In4AsP2Sb (space group P-42m); WC (remark: doubtful: it includes the strain energy of another functional's geometry); ΔH_mix relative to In₄P₃Sb (P4̄3m) and In₄As₃Sb (P4̄3m): 1.898 meV atom⁻¹